Calculated properties

In2Al3As2Sb3 (space group R3m) by r2SCAN+D4 => electron band mass 0.06 m_0
B4N3P (space group Pm) by LAK => electron band mass 0.45 m_0